r²SCAN+SOC gives the (10-10) face of ScRhAs in P-62m, No. 189 (17.0 Å film) (remark: doubtful: it includes the strain energy of another functional's geometry) a γ_surf of 1.65 J m-2.